{"formula": "Rh3Pd", "sg": "P4/mmm", "case": "(203) surface plane", "xc": "r2SCAN", "surface energy [J/m2]": 2.18}
{"formula": "SrPrCuSe3", "sg": "Pnma", "case": "(012) surface plane", "xc": "r2SCAN", "surface energy [J/m2]": 0.58}
{"formula": "Zr13Zn2", "sg": "P-1", "case": "(11-2) surface plane", "xc": "r2SCAN", "surface energy [J/m2]": 1.69}
{"formula": "normal spinel MgAl2O4", "case": "(100) surface plane", "xc": "r2SCAN+U+rVV10", "surface energy [J/m2]": 1.59, "observed": "MgAl2O4 (spinel, Fd-3m): mean surface energy 1.8 J/m² (surface enthalpy, average over faces, derived indirectly, oxide melt solution calorimetry)"}
{"formula": "Ni3RhGe4", "sg": "Pm", "case": "(11-1) surface plane, non-spin-polarized", "xc": "r2SCAN", "surface energy [J/m2]": 1.49}
{"formula": "Ga15AlTe8Se32", "sg": "I-4", "case": "(110) surface", "xc": "r2SCAN", "surface energy [J/m2]": 0.23}
{"formula": "Sc2Zn2In", "sg": "P4/mbm", "case": "(210) surface plane", "xc": "r2SCAN", "surface energy [J/m2]": 1.39}
{"formula": "Rb8Ta6O19", "sg": "R-3", "case": "(0001) surface", "xc": "r2SCAN", "surface energy [J/m2]": 0.15}
{"formula": "LaBi3Te6", "sg": "R3m", "case": "(10-17) surface", "xc": "r2SCAN", "remark": "may be polar", "surface energy [J/m2]": 0.39}
{"formula": "PrFe2GeC", "sg": "Cmcm", "case": "(001) surface plane", "xc": "r2SCAN", "surface energy [J/m2]": 1.84}
{"formula": "ZnIn2SnO6", "sg": "R3", "case": "(0001) surface plane", "xc": "r2SCAN+rVV10", "remark": "may be polar", "surface energy [J/m2]": 1.38}
{"formula": "Cs2HgF4", "sg": "I4/mmm", "case": "(110) surface", "xc": "r2SCAN+rVV10", "surface energy [J/m2]": 0.36}
{"formula": "BaAgTe2", "sg": "P4/nmm", "case": "(112) surface plane", "xc": "r2SCAN", "surface energy [J/m2]": 0.36}
{"formula": "Hf2NbMn8Al", "sg": "P3m1", "case": "(01-12) surface plane", "xc": "r2SCAN", "surface energy [J/m2]": 2.14}
{"formula": "Ti6Ge5", "sg": "Ibam", "case": "(101) surface plane", "xc": "LDA", "surface energy [J/m2]": 1.99}
{"formula": "Pd8Ge2As", "sg": "R-3c", "case": "(10-14) surface plane", "xc": "r2SCAN", "surface energy [J/m2]": 1.31}
{"formula": "CdHfN2", "sg": "P3m1", "case": "(10-11) surface plane", "xc": "r2SCAN", "remark": "may be polar", "surface energy [J/m2]": 1.39}
{"formula": "TaV2C2", "sg": "R-3m", "case": "(01-15) surface plane", "xc": "r2SCAN", "surface energy [J/m2]": 2.05}
{"formula": "Zr2V3Si4", "sg": "P2_1/c", "case": "(11-3) surface plane", "xc": "r2SCAN", "surface energy [J/m2]": 2.43}
{"formula": "Th5RuSb3", "sg": "P6_3/mcm", "case": "(21-30) surface plane", "xc": "r2SCAN+rVV10", "surface energy [J/m2]": 1.18}
{"formula": "Y2AsO", "sg": "R-3m", "case": "(10-11) surface plane", "xc": "r2SCAN+rVV10", "remark": "perhaps lowered by a distortion", "surface energy [J/m2]": 0.79}
{"formula": "ordered CuTe0.75Se0.25", "sg": "Pmm2", "case": "(001) surface plane", "xc": "r2SCAN", "surface energy [J/m2]": 0.09}
{"formula": "Mg2ZnTe3", "sg": "Cc", "case": "(101) surface plane", "xc": "r2SCAN", "surface energy [J/m2]": 0.36}
{"formula": "LuPt", "sg": "Pnma", "case": "(101) surface plane", "xc": "r2SCAN", "surface energy [J/m2]": 1.41}